NiS3O9 (space group #9) was studied in r2SCAN+U, where its mean Bader atomic volume of nickel equals 8.9 Å3, its mean Bader atomic volume of sulfur equals 7.1 Å3 and its mean Bader atomic volume of oxygen equals 15.9 Å3.

RbTlSnSe3 (space group #12) was studied in r2SCAN+rVV10, where its mean Bader atomic volume of rubidium equals 28.7 Å3, its mean Bader atomic volume of thallium equals 35.2 Å3, its mean Bader atomic volume of tin equals 20.9 Å3 and its mean Bader atomic volume of selenium equals 39.5 Å3.

PdH2S4O14 (space group #14) was studied in r2SCAN+rVV10, where its mean Bader atomic volume of palladium equals 14.7 Å3, its mean Bader atomic volume of hydrogen equals 1.2 Å3, its mean Bader atomic volume of sulfur equals 3.8 Å3 and its mean Bader atomic volume of oxygen equals 15.6 Å3.

Ti3Ge (space group #221) was studied in r2SCAN meta-GGA, where its mean Bader atomic volume of titanium equals 13.3 Å3 and its mean Bader atomic volume of germanium equals 23.9 Å3.

LaAl5 (space group #191) was studied in r2SCAN meta-GGA, where its mean Bader atomic volume of lanthanum equals 23.9 Å3 and its mean Bader atomic volume of aluminum equals 19.2 Å3.

Within r2SCAN meta-GGA, Lu7Ni2Te2 (space group Imm2) is found to have a mean Bader atomic volume of lutetium of 19.3 Å3, a mean Bader atomic volume of nickel of 29.8 Å3 and a mean Bader atomic volume of tellurium of 36.4 Å3.

FeIr (space group #12) was studied in r2SCAN meta-GGA, where its mean Bader atomic volume of iron equals 10.0 Å3 and its mean Bader atomic volume of iridium equals 16.6 Å3.

Na2PdTeO6 (space group #163) was studied in r2SCAN meta-GGA, where its mean Bader atomic volume of sodium equals 8.2 Å3, its mean Bader atomic volume of palladium equals 10.8 Å3, its mean Bader atomic volume of tellurium equals 8.9 Å3 and its mean Bader atomic volume of oxygen equals 14.6 Å3.

CoPuF6 (space group R-3) was studied in r2SCAN+U, where its mean Bader atomic volume of cobalt equals 9.1 Å3, its mean Bader atomic volume of plutonium equals 16.5 Å3 and its mean Bader atomic volume of fluorine equals 16.0 Å3.

Y4GaC2S (space group #187) was studied in r2SCAN meta-GGA, where its mean Bader atomic volume of yttrium equals 15.2 Å3, its mean Bader atomic volume of gallium equals 35.2 Å3, its mean Bader atomic volume of carbon equals 20.6 Å3 and its mean Bader atomic volume of sulfur equals 26.4 Å3.

Within r2SCAN meta-GGA, Sc3AlO6 (space group Cmc21) is found to have a mean Bader atomic volume of scandium of 8.4 Å3, a mean Bader atomic volume of aluminum of 3.6 Å3 and a mean Bader atomic volume of oxygen of 13.3 Å3.

C20H20CdN2O8 (space group #2) was studied in r2SCAN+rVV10, where its mean Bader atomic volume of nitrogen equals 14.3 Å3, its mean Bader atomic volume of hydrogen equals 5.1 Å3, its mean Bader atomic volume of cadmium equals 14.8 Å3, its mean Bader atomic volume of carbon equals 9.4 Å3 and its mean Bader atomic volume of oxygen equals 16.4 Å3.

Within r2SCAN meta-GGA, La3Ni4Sb4 (space group #71) is found to have a mean Bader atomic volume of lanthanum of 22.9 Å3, a mean Bader atomic volume of nickel of 17.0 Å3 and a mean Bader atomic volume of antimony of 27.4 Å3.

Within r2SCAN meta-GGA, NaLaP2O7 (space group Pnma) is found to have a mean Bader atomic volume of sodium of 8.7 Å3, a mean Bader atomic volume of lanthanum of 18.2 Å3, a mean Bader atomic volume of phosphorus of 2.8 Å3 and a mean Bader atomic volume of oxygen of 16.1 Å3.

MgCuAl (space group #74) was studied in r2SCAN meta-GGA, where its mean Bader atomic volume of magnesium equals 6.2 Å3, its mean Bader atomic volume of copper equals 23.1 Å3 and its mean Bader atomic volume of aluminum equals 17.4 Å3.

Within r2SCAN+U+rVV10, Rb2WBr4F2 (space group #12) is found to have a mean Bader atomic volume of rubidium of 27.7 Å3, a mean Bader atomic volume of tungsten of 13.3 Å3, a mean Bader atomic volume of bromine of 35.6 Å3 and a mean Bader atomic volume of fluorine of 17.1 Å3.

Within r2SCAN+U, beta′-LiNiPO4 is found to have a mean Bader atomic volume of lithium of 3.1 Å3, a mean Bader atomic volume of nickel of 8.8 Å3, a mean Bader atomic volume of phosphorus of 2.8 Å3 and a mean Bader atomic volume of oxygen of 13.1 Å3.

Within r2SCAN+rVV10, SrCaY2Se4 (space group #10) is found to have a mean Bader atomic volume of strontium of 18.3 Å3, a mean Bader atomic volume of calcium of 14.1 Å3, a mean Bader atomic volume of yttrium of 16.3 Å3 and a mean Bader atomic volume of selenium of 34.7 Å3.

Within r2SCAN meta-GGA, Sr2AgAl7 (space group #115) is found to have a mean Bader atomic volume of strontium of 19.6 Å3, a mean Bader atomic volume of silver of 27.6 Å3 and a mean Bader atomic volume of aluminum of 21.9 Å3.

YBi(BO3)2 (space group R-3) was studied in r2SCAN meta-GGA, where its mean Bader atomic volume of yttrium equals 12.5 Å3, its mean Bader atomic volume of bismuth equals 17.6 Å3, its mean Bader atomic volume of boron equals 1.6 Å3 and its mean Bader atomic volume of oxygen equals 15.2 Å3.

Ca2Mg3Pt2Sn (space group #8) was studied in r2SCAN meta-GGA, where its mean Bader atomic volume of calcium equals 15.1 Å3, its mean Bader atomic volume of magnesium equals 10.8 Å3, its mean Bader atomic volume of platinum equals 42.4 Å3 and its mean Bader atomic volume of tin equals 32.9 Å3.

Mg8IrAg2 (space group Immm) was studied in r2SCAN meta-GGA, where its mean Bader atomic volume of magnesium equals 7.5 Å3, its mean Bader atomic volume of iridium equals 58.6 Å3 and its mean Bader atomic volume of silver equals 45.6 Å3.

CsRb2PuBr6 (space group #14) was studied in r2SCAN+U, where its mean Bader atomic volume of cesium equals 40.0 Å3, its mean Bader atomic volume of rubidium equals 30.5 Å3, its mean Bader atomic volume of plutonium equals 21.6 Å3 and its mean Bader atomic volume of bromine equals 45.7 Å3.

Within r2SCAN meta-GGA, Fr2NaRuF6 (space group #225) is found to have a mean Bader atomic volume of francium of 34.0 Å3, a mean Bader atomic volume of sodium of 8.9 Å3, a mean Bader atomic volume of ruthenium of 12.1 Å3 and a mean Bader atomic volume of fluorine of 14.5 Å3.

Within r2SCAN+rVV10, C7H12AlBCl6N2 (space group #4) is found to have a mean Bader atomic volume of nitrogen of 10.6 Å3, a mean Bader atomic volume of hydrogen of 6.4 Å3, a mean Bader atomic volume of aluminum of 4.5 Å3, a mean Bader atomic volume of boron of 2.7 Å3, a mean Bader atomic volume of carbon of 9.5 Å3 and a mean Bader atomic volume of chlorine of 33.8 Å3.

LaMgPd6 (space group #123) was studied in r2SCAN meta-GGA, where its mean Bader atomic volume of lanthanum equals 17.8 Å3, its mean Bader atomic volume of magnesium equals 5.5 Å3 and its mean Bader atomic volume of palladium equals 18.7 Å3.

Within r2SCAN meta-GGA, Pd3Pt4In (space group I4/mmm) is found to have a mean Bader atomic volume of palladium of 14.4 Å3, a mean Bader atomic volume of platinum of 17.1 Å3 and a mean Bader atomic volume of indium of 13.0 Å3.

Within r2SCAN meta-GGA, Y3Cu2Ga7 (space group Cmmm) is found to have a mean Bader atomic volume of yttrium of 16.0 Å3, a mean Bader atomic volume of copper of 16.9 Å3 and a mean Bader atomic volume of gallium of 20.2 Å3.

FeTaNbO6 (space group #102) was studied in r2SCAN+U, where its mean Bader atomic volume of iron equals 9.5 Å3, its mean Bader atomic volume of tantalum equals 9.0 Å3, its mean Bader atomic volume of niobium equals 8.9 Å3 and its mean Bader atomic volume of oxygen equals 12.9 Å3.

Within r2SCAN+rVV10, Rb4Sc3UTe8 (space group #166) is found to have a mean Bader atomic volume of rubidium of 29.5 Å3, a mean Bader atomic volume of scandium of 12.3 Å3, a mean Bader atomic volume of uranium of 23.8 Å3 and a mean Bader atomic volume of tellurium of 47.7 Å3.

MnPd3Ga (space group #15) was studied in r2SCAN meta-GGA, where its mean Bader atomic volume of manganese equals 10.6 Å3, its mean Bader atomic volume of palladium equals 16.9 Å3 and its mean Bader atomic volume of gallium equals 12.2 Å3.

Within r2SCAN+rVV10, Ni2TiS3 (space group #11) is found to have a mean Bader atomic volume of nickel of 11.5 Å3, a mean Bader atomic volume of titanium of 9.1 Å3 and a mean Bader atomic volume of sulfur of 23.0 Å3.